Simulation summary

[r2SCAN ΔSCF] monoclinic ZrO2 (P21/c), La on Zr's site next to Si on Zr's site, charge -1, atom: Si with 4 O at 1.63 to 1.69 Å, part of the defect (remark: such values missed their lab check; the frozen core may make Si's shifts 10 to 20% too large): Si 2p core-level binding energy shift relative to substitutional Si on the Zr site in charge state 0 = -0.37 eV, initial-state Si 2p binding-energy shift with respect to the Si_Zr defect with charge 0 = -0.41 eV, final-state component of the Si 2p CLS (vs. Si_Zr with q = 0) = 0.04 eV
[LAK on r2SCAN geometries] amorphous In-Ga mixed oxide with a molar In-to-Ga ratio of 1:5, O atom (bonded to 3 Ga; 3.88 Å from the defect) at interstitial H (charge +1; as a hydroxyl; nearest metals Ga at 2.2 Å, Ga at 2.5 Å, In at 2.6 Å, Ga at 2.8 Å and Ga at 3.0 Å) (remark: such values missed their lab check; a learned potential made the glass): ¹⁷O NMR quadrupolar coupling parameter C_Q = 4.55 MHz
[HSE06-D3(BJ)//r2SCAN+rVV10] fivefold site of ScF3(100), ligand transfer F* + AlCl(CH3)2 → CH3* + AlFCl(CH3), which hands CH3 to a top Sc atom (originally bonded to 5 F; already with 1 CH3 in place of as many F), 1.62 nm² slab cell (remark: not checked against measurements; other bonds change too): reaction energy to the adsorbed products, referenced to the separated reactants, excluding desorption = -0.47 eV
[RPBE] tungsten monocarbide (WC) (P-6m2, No. 187), structure type WC, [0001] tensile test with a constant 2 GPa equal triaxial tensile prestress, otherwise relaxed, stress and strain zeroed after prestressing (remark: past the first instability in r2SCAN): tensile Cauchy stress σ at a strain of 12.5% = 74.9 GPa, tensile Cauchy stress σ at a strain of 15% = 83.7 GPa, tensile Cauchy stress σ at a strain of 17.5% = 90.5 GPa, tensile Cauchy stress σ at a strain of 20% = 95.0 GPa, tensile Cauchy stress σ at a strain of 22.5% = 97.5 GPa, tensile Cauchy stress σ at a strain of 25% = 98.7 GPa
[DFT-HSE06] alpha-aluminum(III) oxide, Pt_{i} center, μ_tot(q = 0) = 0 μB, μ_tot(q = -1) = 1 μB, q = 0 in a metastable atomic configuration (remark: one charge is never the lowest (negative U)): ΔQ in the one-dimensional configuration coordinate diagram (0/-1) = 7.40 amu^½ Å, peak atomic displacement for the 0/-1 charge-state pair = 0.62 angstrom
[optB86b-vdW on r2SCAN geometries] ditantalum carbide (Ta2C) (P-3m1, No. 164), vacancy-mediated migration of zirconium, replacing tantalum, with a tantalum-site vacancy as its partner (remark: not checked against measurements; activation energies built on it missed their lab check): Em in the (001) plane = 3.47 eV, upper bound on the 3D migration barrier = 5.93 eV, E_saddle,max (solute hops) − E_min (solute–vacancy pair) = 3.47 eV
[CCSD(T)//ωB97X-D3(BJ)] gas-phase dissociation HfCp(OH)2 → Hf(OH)2 + Cp (remark: not checked against measurements): energy required to break the bond at T = 0 K = 4.12 eV
[rev-vdW-DF2] the reaction N2H4* → 2 NH2* on Ru(10-15) precovered with 0.6 cymene per nm², 1.69 nm² cell, cymene: p-cymene (remark: this method missed its lab check on clean surfaces' barriers; the search may have missed a lower arrangement of the layer): forward barrier Ea,fwd, referenced to the adsorbed reactant = 0.49 eV, reverse barrier referenced to the products adsorbed separately = 2.96 eV
[r2SCAN+rVV10] hydroxylated bixbyite Y2O3(111) slab carrying 3.1 bridge-bonded OH per nm², band of the O-H stretch of OH bonded to three Y (2 modes per cell) at the reacting site before the step O-H* + MoO2Cl2 → O-MoO2Cl* + HCl, 1.9 nm² per periodic cell (remark: such values missed their lab check in r2SCAN+rVV10): intensity-weighted band centre (harmonic) = 3810 cm^-1, anharmonic wavenumber ν̃_anh (Morse approximation) = 3623 cm^-1, harmonic frequency with H replaced by D = 2773 cm^-1
[PBEsol ΔSCF on r2SCAN+rVV10 geometries] bare TiN(100), surface N atom (bonded to 5 Ti, and to Al of the adsorbate; level with the adsorbate-free surface's top heavy atom) beside the adsorbed product of the step AlCl3 → AlCl2* + Cl*, coverage 0.86 per nm² (remark: its lab check passed, but had no case like this; the product may have lower forms): BE(N 1s) relative to the Fermi edge with single-line experimental calibration = 397.23 eV, XPS chemical shift of N 1s from the substrate component = -0.21 eV
[DFT-HSE06] zinc-blende boron nitride, Mn_{B} center, net magnetization 4 μB (q = 0), 5 μB (q = -1) (remark: such values missed their lab check): reorganization energy in charge state 0, from the optimized geometry of charge state -1 = 0.55 eV, Huang–Rhys factor S for relaxation in charge state 0 from the geometry of charge state -1 = 5.3, effective harmonic phonon energy of the q = 0 potential energy curve in the 0/-1 configuration coordinate diagram = 91 meV, reorganization energy in charge state -1, from the optimized geometry of charge state 0 = 0.59 eV, Huang–Rhys factor S for relaxation in charge state -1 from the geometry of charge state 0 = 5.5, effective harmonic phonon energy of the q = -1 potential energy curve in the 0/-1 configuration coordinate diagram = 95 meV
[r2SCAN ΔSCF on HSE06 geometries] HfO2 on GaN(0001), Hf atom (bonded to 4 O at 2.07 to 2.12 Å and 3 N at 2.42 to 2.61 Å; 2.6 Å from the defect's centre; 0.8 Å into the amorphous HfO2 from the interface at the N face (000-1) of GaN) at an N dangling bond (backed by three Ga) (charge -1; 0.9 Å into the GaN from the interface at the N face (000-1) of GaN) in a stack (remark: atoms' shifts narrowly missed their lab check; one small model of the interface; the frozen core made Hf's shifts 21% too large in test molecules): Hf 4f XPS peak shift toward higher binding energy from the average position inside the amorphous HfO2 before the defect is introduced = -0.01 eV